Computed values

Compound & Symmetry & Case & Theory & Remark & Result \\
\hline
the aqueous cleavage of the Si-Sb bond of SiH2(OH)-SbH2 (a cluster model of antimony-doped silicon) by OH⁻ with N(CH3)4⁺ & - & 3 further explicit waters, etchant at 1 mol/L, its parts already together, direct path with no adduct & PBE0-D3(BJ)/SMD//B3LYP-D4 & this method missed its lab check & Gibbs energy barrier at 25 °C (largest rise from the reactants or any minimum reached first) 56.9 kJ/mol; log10 of the Eyring rate per bond in s⁻¹ (25 °C, 1 mol/L of preassociated etchant) 2.8 \\
B1 magnesium oxide & - & substitutional platinum impurity at the magnesium site, charge -1, spin 1/2, about D4h symmetry, nucleus: Mg with 6 O at 1.89 to 2.14 Å, 4.34 Å from the atom with the most spin, mean of 2 alike & HSE06 hybrid DFT & - & quadrupole coupling eQVzz/h of ²⁵Mg -15.3 MHz; field-gradient asymmetry η 0.00; net spin on the atom (in its Voronoi cell) -0.001 electrons \\
CH3CH(CH3)OH* → CH3CH(CH2)OH* + H* on Ru(0001) at a TMM precoverage of 2.9 nm⁻² & - & 1.02 nm² cell, tmm: trimethylenemethane & harmonic transition-state theory on rev-vdW-DF2 & this method missed its lab check on clean surfaces' barriers; may be too fast, as any rise to the separated fragments isn't counted & log10 of the forward rate constant in s⁻¹ (200 °C) -1.5; log10 of the forward rate constant in s⁻¹ (300 °C) 0.6; log10 of the forward rate constant in s⁻¹ (400 °C) 2.0; log10 of the reaction probability per collision from the gas (300 °C, if the layer doesn't block it) -12.4 \\
pristine (10-10)-oriented slab of wurtzite-phase ZnO & - & surface Zn atom (bonded to 3 O, and to Si of the adsorbate; 0.3 Å above the adsorbate-free surface's top heavy atom) beside the adsorbed product of the step SiCl3* → SiCl2* + Cl* (earlier: Si2Cl6 dissociates at its bond to SiCl3; SiCl3 = trichlorosilyl), adsorbate coverage of 0.75 per nm² & PBEsol ΔSCF on r2SCAN+rVV10 geometries & its lab check passed, but had no case like this; its calibration, in a metal, may not carry over; the product may have lower forms & core-level Zn 2p3/2 binding energy (from the vacuum level of the adsorbate-free surface, calibrated to one measured line) 1026.54 eV \\
O_i near the SiO2/Si0.5Ge0.5(001) interface, Si0.5Ge0.5 strained to Si & - & depth 0.9 Å in Si0.5Ge0.5 (interface 2), 2-fold Si coordination for q = 0, 2-fold for q = -2 & TASK & one site in one model; shallow levels aren't counted; the defect moves or rebonds away from this site & stable charge across the gap of Si0.5Ge0.5 0.00 e \\
4H-SiC (P63mc) with Be on 2.78% of the C sites (1.3×10²¹ cm⁻³) & - & periodic array of neutral dopants, site beside 4 Si (quasi-cubic), at the undoped r2SCAN lattice, site symmetry 3m, no spin-orbit coupling & TASK on r2SCAN geometries & not checked against measurements; another form is close in energy, and other methods may prefer it; the valence band edge is ill-defined & computed mean energy of the second-lowest majority-spin impurity band in the gap (above the valence band edge) 0.63 eV; computed bottom of the second-lowest majority-spin impurity band in the gap (above the valence band edge) 0.36 eV; computed top of the second-lowest majority-spin impurity band in the gap (above the valence band edge) 0.91 eV; filling of the second-lowest majority-spin impurity band in the gap 100 %; share on Be of the second-lowest majority-spin impurity band in the gap 25 %; share on Be's neighbors of the second-lowest majority-spin impurity band in the gap 26 % \\
α-cristobalite SiO2(101) with 4.9 single silanols per nm² & - & reaction Al-O-H* + Hf(NMe2)4 → Al-O-Hf(NMe2)3* + HNMe2 (next cycle's ligand exchange; following O-H* + AlMe3 → O-AlMe2* + CH4 and then O-AlMe2* + H2O → O-AlMe(OH)* + CH4 and then O-AlMe(OH)* + H2O → O-Al(OH)2* + CH4; the grafted Al is bonded to one O and one OH of the surface), 1.63 nm² cell & HSE06-D3(BJ)//r2SCAN+rVV10 & r2SCAN+rVV10 missed its lab check on barriers; a barrierless path may exist; a higher saddle may lie on the way; a lower path may exist; other bonds change too; the starting surface has a lower form & activation barrier (from the adsorbed state) 0.70 eV; transition-state energy (relative to the separated reactants) -1.44 eV; reverse barrier (from the adsorbed products) 0.82 eV \\
β-Si3N4(0001) with 6.0 NH2 and 6.0 NH per nm² & - & etch step (*N)2(*NH)SiF + HF(g) + HF(g) → (*N)(*NH)SiF2 + *NH + HF(g) (HF breaking the Si-N back bond (to *N), with a second HF as the proton's relay), 1.50 nm² cell & rev-vdW-DF2//r2SCAN+rVV10 & not checked against measurements; a proton is already shared or passed in the adsorbed state & co-adsorption energy of both molecules before reaction (negative if bound) -1.62 eV \\
F-for-O substitution in amorphous Ga-Zn oxide with 1 Ga to every 5 Zn & - & site: O, original bonds: O–Ga 1.82 Å, O–Ga 1.84 Å, O–Zn 1.98 Å & HSE06 (relaxed in HSE06) & a learned potential made the glass; not checked against measurements; one site in one model & Fermi level, counted upwards from the conduction band minimum, at which the ion takes two electrons and parts into a neutral O vacancy and a distant ion (charge +1) 0.32 eV \\
wurtzite aluminum nitride & P63mc, hexagonal & substitutional yttrium impurity at the aluminum site complexed with a substitutional oxygen impurity at the nitrogen site, charge 0, spin 1/2, about C1 symmetry, nucleus: Al with 4 N at 1.85 to 1.90 Å, 5.37 Å from the atom with the most spin & DD-PBE0 on HSE06 geometries & this charge is never the stable one & quadrupole coupling eQVzz/h of ²⁷Al -2.34 MHz; net spin on the atom (in its Voronoi cell) 0.005 electrons \\
adlayer of CuCp on Al/Cu-terminated η2-CuAl(001) (axes b < c < a) & - & surface cell area 1.48 nm² & rev-vdW-DF2 & - & work function (0.7 per nm²) 3.88 eV; mean Bader charge per adsorbate (0.7 per nm²) -0.55 e; work function (1.4 per nm²) 4.00 eV; mean Bader charge per adsorbate (1.4 per nm²) -0.99 e; work function (2.0 per nm²) 3.84 eV; mean Bader charge per adsorbate (2.0 per nm²) -0.56 e \\
otherwise H-covered Si(110) & - & band of the rock of CH3 bonded to Ga (the 2nd highest in wavenumber of 3 such; 2 modes per cell) at the reacting site after the step Ga(CH3)3(g) → Ga(CH3)2* + CH3* (at two bonded surface atoms (bare Si and bare Si)), 1.3 nm² cell & rev-vdW-DF2 & the product may have lower forms & harmonic wavenumber (intensity-weighted mean) 682 cm-1 \\
non-crystalline In–Ga–Zn oxide with [In]:[Ga]:[Zn] = 2:1:2 & - & O atom (bonded to 1 In, 1 Ga and 1 Zn; 2.50 Å from the defect) at an O vacancy with one H 3.5 Å away (charge -1; as H on metal; the missing O was bonded to 1 In, 1 Ga and 1 Zn; the metals nearest to the vacant site are Zn at 1.7 Å, In at 1.9 Å, In at 2.4 Å, Zn at 3.3 Å and In at 3.4 Å) & r2SCAN meta-GGA & such values missed their lab check; a learned potential made the glass; it may ionize in a larger cell; metals trap two of the electrons, and in HSE06 such forms are almost never as stable as charge +1 & quadrupole coupling C_Q of ¹⁷O 4.41 MHz; field-gradient asymmetry η 0.45 \\
gaseous PPhCl2 & - & name: dichloro(phenyl)phosphine & G0W0@ωB97X-D3(BJ)//ωB97X-D3(BJ) & - & binding energy of occupied level 1 (counted from the highest, with levels of like energy grouped) 9.7 eV; binding energy of occupied level 2 (counted from the highest, with levels of like energy grouped) 9.7 eV; binding energy of occupied level 3 (counted from the highest, with levels of like energy grouped) 11.4 eV; binding energy of occupied level 4 (counted from the highest, with levels of like energy grouped) 11.7 eV; binding energy of occupied level 5 (counted from the highest, with levels of like energy grouped) 12.0 eV; binding energy of occupied level 6 (counted from the highest, with levels of like energy grouped) 12.8 eV \\
H/Si0.5Ge0.5(100)-(2×1) at a coverage of one H on each dimer atom & - & etch step (*Si)GeF3 + HF(g) → *SiH + GeF4(g) (HF breaking the last Ge-Si back bond; once the site has reacted with 2 HF), initial d(Ge-F) = 1.73, 1.75, 1.75 Å and d(Ge-Si) = 2.39 Å at the reacting Ge, 2.39 Å bond broken, cell area 1.22 nm² & RPBE//r2SCAN+rVV10 & r2SCAN+rVV10 missed its lab check on barriers; may include the relief of strain in an etched pit; one random arrangement of the alloy & reverse barrier (from the adsorbed products) 2.13 eV \\
zinc-blende gallium arsenide & F-43m, cubic & substitutional hafnium impurity at the gallium site, charge 0, spin 1/2, about D2 symmetry, nucleus: As with 3 Ga at 2.45 to 2.46 Å and 1 Hf at 2.58 Å, 2.58 Å from the atom with the most spin, mean of 4 alike & HSE06 hybrid DFT & the isotropic part lacks core polarization; in a test radical the isotropic part was over 25% off the all-electron value & isotropic ⁷⁵As hyperfine coupling a -45.4 MHz; axial ⁷⁵As hyperfine coupling b (A∥ = a + 2b) 2.27 MHz \\